crystal; case; functional; remark; initial-state ΔBE(O 1s) vs. the O mean in the defect-free film [eV]; initial-state O 1s core-level shift (CLS) from the same atom's binding energy in the pristine structure [eV]
reduced-density amorphous InGaZnO4 (ρ = 5.24 g cm⁻³); "O atom (bonded to 1 In and 2 Ga; 2.79 Å from the defect) at an O vacancy holding two H (charge +2; as one H on metal and a hydroxyl; the missing O was bonded to 2 In and 1 Ga; nearest metals Ga at 1.8 Å, In at 2.3 Å, In at 2.4 Å, Ga at 3.2 Å and In at 3.4 Å)"; r2SCAN meta-GGA; "not checked against measurements; a learned potential made the glass; without the cell's charged background, about 0.2 eV higher per unit of positive charge; with the core hole its sign may differ"; 0.52; 0.12